B3LYP-D4/C-PCM predicts that the aqueous cleavage of the In-O bond of In(OH)2(H2O)-OGa(OH)2(H2O) (a cluster model of an oxide of In, Ga, Zn or Sn, such as IGZO or ITO) by F⁻ (3 further explicit waters, etchant at 1 mol/L, a path on which the metal first binds the new group) (remark: this method missed its lab check; the metal has fewer neighbors than in many solids, so may react far more easily than its film; the metal may hold too few waters; ωB97M-V's barriers on metals are below measured ones; forms with a further bridge, which can be much lower, were left out) has a ΔG at 25 °C from the lower to the upper of the two points defining the ωB97M-V barrier of 29.0 kJ/mol.
B3LYP-D4/C-PCM predicts that Si–Si bond scission by HF₂⁻ in water for the silicon model cluster Si(SiH₃)(OH)F–SiH₃ (associative pathway, 3 additional explicit waters, etchant concentration 1 mol/L) (remark: this method missed its lab check) has a ΔG at 25 °C from the lower to the upper of the two points defining the ωB97M-V barrier of 75.5 kJ/mol.
B3LYP-D4/C-PCM predicts that the aqueous cleavage of the Sn-O bond of Sn(OH)3-OSn(OH)3 (a cluster model of SnO2) by water (helped by NH3) (3 further explicit waters, etchant at 1 mol/L, hydrolysis) (remark: this method missed its lab check; the metal has fewer neighbors than in many solids, so may react far more easily than its film; the metal may hold too few waters; ωB97M-V's barriers on metals are below measured ones; forms with a further bridge, which can be much lower, were left out) has a ΔG at 25 °C from the lower to the upper of the two points defining the ωB97M-V barrier of 41.2 kJ/mol.
B3LYP-D4/C-PCM predicts that the aqueous cleavage of the P-O bond of PO(OH)2-OSi(OH)3 (a cluster model of phosphosilicate glass) by water (helped by H3PO4) (3 further explicit waters, etchant at 1 mol/L, associative path) (remark: this method missed its lab check) has a ΔG at 25 °C from the lower to the upper of the two points defining the ωB97M-V barrier of 93.7 kJ/mol.
B3LYP-D4/C-PCM gives the aqueous-phase attack of the HF₂⁻ ion that cleaves the Si–N bond of Si(NH₂)(OH)₂-NHSiH₃ (a cluster representing silicon nitride) (associative pathway, 3 additional explicit waters, etchant concentration 1 mol/L) (remark: this method missed its lab check; probably overstates the barrier, as another protonated group would leave first; ωB97M-V's Si-N barriers are far below those from measured etch rates) a ΔG at 25 °C from the lower to the upper of the two points defining the ωB97M-V barrier of 54.9 kJ/mol.
B3LYP-D4/C-PCM gives aqueous Ge-H bond hydrolysis in GeH(GeH₃)₂-H (a Ge model cluster) (no further explicit waters, etchant at 1 mol/L, direct path with no adduct) (remark: this method missed its lab check; ωB97M-V's barriers for Ge and SiGe are far above those from measured etch rates) a ΔG at 25 °C from the lower to the upper of the two points defining the ωB97M-V barrier of 217.2 kJ/mol.
B3LYP-D4/C-PCM gives the aqueous cleavage of the Si-As bond of SiH2(OH)-AsH2 (a cluster model of arsenic-doped silicon) by HF (associative pathway, 3 additional explicit waters, etchant concentration 1 mol/L) (remark: this method missed its lab check) a ΔG at 25 °C from the lower to the upper of the two points defining the ωB97M-V barrier of 64.2 kJ/mol.
B3LYP-D4/C-PCM predicts that splitting of Si(CH₃)₃–CH₃ (a cluster mimicking low-k organosilica) at the Si–C bond by HF under aqueous conditions (3 extra explicit H2O, [etchant] = 1 M, direct route, no adduct) (remark: this method missed its lab check) has a ΔG at 25 °C from the lower to the upper of the two points defining the ωB97M-V barrier of 163.6 kJ/mol.
B3LYP-D4/C-PCM predicts that Hf–N bond breaking by HF(aq) aided by H₃O⁺(aq) at an oxidized hafnium nitride surface (cluster model: Hf(OH)₃-NH₂) (microsolvated by 3 additional H2O, c(preassociated etchant) = 1 mol/L, entering ligand first adds to the metal center) (remark: this method missed its lab check; the metal has fewer neighbors than in many solids, so may react far more easily than its film; the metal may hold too few waters; ωB97M-V's barriers on metals are below measured ones) has a ΔG at 25 °C from the lower to the upper of the two points defining the ωB97M-V barrier of 50.0 kJ/mol.
B3LYP-D4/C-PCM gives the Sn-O hydrolysis step in acidic wet etching of SnO₂ (modeled by the Sn(OH)₃-OSn(OH)₃ cluster) with aqueous H₃O⁺ (no further explicit waters, etchant at 1 mol/L, hydrolysis) (remark: this method missed its lab check; the metal has fewer neighbors than in many solids, so may react far more easily than its film; the metal may hold too few waters; with so few waters the separated reactants lie too high, so the etchant seems too reactive; ωB97M-V's barriers on metals are below measured ones; forms with a further bridge, which can be much lower, were left out) a ΔG at 25 °C from the lower to the upper of the two points defining the ωB97M-V barrier of 42.6 kJ/mol.
B3LYP-D4/C-PCM gives the breaking of the Si–N bond by two molecules of aqueous HF in a Si(NH₂)₃-NH₂ cluster representing silicon nitride (associative reaction path, 1 M etchant as a preformed complex, 3 added explicit waters) (remark: this method missed its lab check; ωB97M-V's Si-N barriers are far below those from measured etch rates) a ΔG at 25 °C from the lower to the upper of the two points defining the ωB97M-V barrier of 32.8 kJ/mol.
B3LYP-D4/C-PCM gives the aqueous-phase attack of the H₂PO₄⁻ ion that cleaves the Si–N bond of Si(NHSiH₃)₂(OH)-NHSiH₃ (a cluster representing silicon nitride) (associative pathway, 3 additional explicit waters, etchant concentration 1 mol/L) (remark: this method missed its lab check; ωB97M-V's Si-N barriers are far below those from measured etch rates) a ΔG at 25 °C from the lower to the upper of the two points defining the ωB97M-V barrier of 65.5 kJ/mol.
B3LYP-D4/C-PCM gives H₃PO₄ attack on a SiF₃-OSi(OSiH₃)₃ cluster representing SiO₂ with Si–O bond rupture in aqueous medium (associative pathway, 3 additional explicit waters, etchant concentration 1 mol/L) (remark: this method missed its lab check) a ΔG at 25 °C from the lower to the upper of the two points defining the ωB97M-V barrier of 37.2 kJ/mol.
B3LYP-D4/C-PCM predicts that the breaking of the Ge-O bond in a cluster model of SiGe oxide, GeF₃-OSiH₃, on reaction with HCl in the aqueous phase (associative reaction path, 1 M etchant as a preformed complex, 3 added explicit waters) (remark: this method missed its lab check) has a ΔG at 25 °C from the lower to the upper of the two points defining the ωB97M-V barrier of 33.6 kJ/mol.
B3LYP-D4/C-PCM gives HF-induced splitting of Y(OH)F(H₂O)-OY(OH)₂(H₂O) (Y₂O₃ model cluster) at its Y–O bond with H₃O⁺ as co-reactant under aqueous conditions (microsolvated by 3 additional H2O, c(preassociated etchant) = 1 mol/L, entering ligand first adds to the metal center) (remark: this method missed its lab check; rough, as its top isn't a saddle; the metal has fewer neighbors than in many solids, so may react far more easily than its film; the metal may hold too few waters; ωB97M-V's barriers on metals are below measured ones; forms with a further bridge, which can be much lower, were left out) a ΔG at 25 °C from the lower to the upper of the two points defining the ωB97M-V barrier of 40.1 kJ/mol.
B3LYP-D4/C-PCM predicts that the aqueous cleavage of the Si-N bond of SiF3-NHSiH3 (a cluster model of silicon nitride) by water (helped by NH4⁺) (associative pathway, 3 additional explicit waters, etchant concentration 1 mol/L) (remark: this method missed its lab check; ωB97M-V's Si-N barriers are far below those from measured etch rates) has a ΔG at 25 °C from the lower to the upper of the two points defining the ωB97M-V barrier of 29.9 kJ/mol.
B3LYP-D4/C-PCM gives the aqueous cleavage of the Si-Si bond of Si(BH3⁻)(SiH3)(OH)-SiH3 (a cluster model of silicon with boron) by HF (3 further explicit waters, etchant at 1 mol/L, direct path with no adduct) (remark: this method missed its lab check) a ΔG at 25 °C from the lower to the upper of the two points defining the ωB97M-V barrier of 112.2 kJ/mol.
B3LYP-D4/C-PCM gives the reaction in which H₂O₂ in water oxidizes the silicon–germanium bond of the SiGe model cluster Si(OH)₃-GeH₃ (3 additional explicit water molecules, 1 M etchant, stepwise oxidation) (remark: this method missed its lab check; ωB97M-V's barriers for Ge and SiGe are far above those from measured etch rates) a ΔG at 25 °C from the lower to the upper of the two points defining the ωB97M-V barrier of 80.0 kJ/mol.
B3LYP-D4/C-PCM gives Si–N bond cleavage in Si(OH)₃-NHCH₃ (a cluster model of SiCN) by OH⁻ in aqueous solution (associative pathway, 3 additional explicit waters, etchant concentration 1 mol/L) (remark: this method missed its lab check; ωB97M-V's Si-N barriers are far below those from measured etch rates) a ΔG at 25 °C from the lower to the upper of the two points defining the ωB97M-V barrier of 60.8 kJ/mol.
B3LYP-D4/C-PCM gives Zr–O bond cleavage in ZrF₃-OZr(OH)₃ (a cluster model of ZrO₂) by HF₂⁻ in aqueous solution (extra explicit waters: 3, etchant: 1 M, path: new group binds to the metal first) (remark: this method missed its lab check; the metal has fewer neighbors than in many solids, so may react far more easily than its film; the metal may hold too few waters; ωB97M-V's barriers on metals are below measured ones; forms with a further bridge, which can be much lower, were left out) a ΔG at 25 °C from the lower to the upper of the two points defining the ωB97M-V barrier of 55.7 kJ/mol.
B3LYP-D4/C-PCM gives Hf–O bond cleavage in Hf(OH)₃-OHf(OH)₃ (a cluster model of HfO₂) by HF₂⁻ in aqueous solution (extra explicit waters: 2, etchant: 1 M, path: new group binds to the metal first) (remark: this method missed its lab check; the metal has fewer neighbors than in many solids, so may react far more easily than its film; the metal may hold too few waters; ωB97M-V's barriers on metals are below measured ones; forms with a further bridge, which can be much lower, were left out) a ΔG at 25 °C from the lower to the upper of the two points defining the ωB97M-V barrier of 55.1 kJ/mol.
B3LYP-D4/C-PCM predicts that the Si–O cleavage reaction of Si(OH)₃-OH with NH₂O⁻ (solvent: water) (associative pathway, 3 additional explicit waters, etchant concentration 1 mol/L) (remark: this method missed its lab check) has a ΔG at 25 °C from the lower to the upper of the two points defining the ωB97M-V barrier of 91.4 kJ/mol.
B3LYP-D4/C-PCM predicts that the aqueous cleavage of the Si-N bond of Si(NH2)3-NHSiH3 (a cluster model of silicon nitride) by HF2⁻ (3 further explicit waters, etchant at 1 mol/L, associative path) (remark: this method missed its lab check; probably overstates the barrier, as another protonated group would leave first; ωB97M-V's Si-N barriers are far below those from measured etch rates) has a ΔG at 25 °C from the lower to the upper of the two points defining the ωB97M-V barrier of 57.6 kJ/mol.
B3LYP-D4/C-PCM gives HF-induced Hf–O bond scission in HfF₃-OSi(OH)₃ (a cluster representing hafnium silicate) in water (extra explicit waters: 3, etchant: 1 M, path: new group binds to the metal first) (remark: this method missed its lab check; the metal has fewer neighbors than in many solids, so may react far more easily than its film; the metal may hold too few waters; ωB97M-V's barriers on metals are below measured ones; forms with a further bridge, which can be much lower, were left out) a ΔG at 25 °C from the lower to the upper of the two points defining the ωB97M-V barrier of 43.1 kJ/mol.
B3LYP-D4/C-PCM gives Si–O bond rupture in the Si(NH₂)(OH)₂-OSiH₃ cluster model of silicon oxynitride on acid hydrolysis by H₃O⁺ in aqueous medium (associative pathway, 3 additional explicit waters, etchant concentration 1 mol/L) (remark: this method missed its lab check; probably overstates the barrier, as another protonated group would leave first) a ΔG at 25 °C from the lower to the upper of the two points defining the ωB97M-V barrier of 31.9 kJ/mol.
B3LYP-D4/C-PCM predicts that the aqueous cleavage of the Si-N bond of Si(NH2)3-NHSiF3 (a cluster model of silicon nitride) by acid hydrolysis with H3O⁺ (3 further explicit waters, etchant at 1 mol/L, associative path) (remark: this method missed its lab check; probably overstates the barrier, as another protonated group would leave first; ωB97M-V's Si-N barriers are far below those from measured etch rates) has a ΔG at 25 °C from the lower to the upper of the two points defining the ωB97M-V barrier of 100.1 kJ/mol.
B3LYP-D4/C-PCM predicts that aqueous acid attack by H₃O⁺ on cluster-modeled low-k organosilicate (Si(CH₃)₃-OSiH₃) with hydrolytic Si-O bond rupture (3 extra explicit H2O, [etchant] = 1 M, direct route, no adduct) (remark: this method missed its lab check; probably too high, as the hydronium must stay beside the bond) has a ΔG at 25 °C from the lower to the upper of the two points defining the ωB97M-V barrier of 103.2 kJ/mol.
B3LYP-D4/C-PCM gives the aqueous cleavage of the Si-H bond of SiH(SiH3)2-H (a cluster model of silicon) by two HF (3 further explicit waters, etchant at 1 mol/L, its parts already together, associative path) (remark: this method missed its lab check) a ΔG at 25 °C from the lower to the upper of the two points defining the ωB97M-V barrier of 108.3 kJ/mol.
B3LYP-D4/C-PCM predicts that the aqueous cleavage of the Si-O bond of Si(OH)2-O in the ring Si(OH)2O(SiH2O)4 (a cluster model of SiO2) by HF2⁻ (associative pathway, 3 additional explicit waters, etchant concentration 1 mol/L) (remark: this method missed its lab check) has a ΔG at 25 °C from the lower to the upper of the two points defining the ωB97M-V barrier of 61.1 kJ/mol.
B3LYP-D4/C-PCM predicts that the aqueous cleavage of the Si-F bond of SiH(SiH3)2-F (a cluster model of silicon after a halogen's etch) by water (helped by HF) (3 further explicit waters, etchant at 1 mol/L, direct path with no adduct) (remark: this method missed its lab check) has a ΔG at 25 °C from the lower to the upper of the two points defining the ωB97M-V barrier of 71.7 kJ/mol.
B3LYP-D4/C-PCM predicts that the aqueous cleavage of the Si-N bond of SiF3-NHSiH3 (a cluster model of silicon nitride) by HF (3 further explicit waters, etchant at 1 mol/L, associative path) (remark: this method missed its lab check; ωB97M-V's Si-N barriers are far below those from measured etch rates) has a ΔG at 25 °C from the lower to the upper of the two points defining the ωB97M-V barrier of 42.2 kJ/mol.
B3LYP-D4/C-PCM gives the cleavage of the Hf–O bond of the hafnium silicate cluster model Hf(OH)₃-OSi(OH)₃ by OH⁻ in water (1 M etchant, +3 explicit H2O, hydrolytic cleavage) (remark: this method missed its lab check; the metal has fewer neighbors than in many solids, so may react far more easily than its film; the metal may hold too few waters; ωB97M-V's barriers on metals are below measured ones; forms with a further bridge, which can be much lower, were left out) a ΔG at 25 °C from the lower to the upper of the two points defining the ωB97M-V barrier of 45.4 kJ/mol.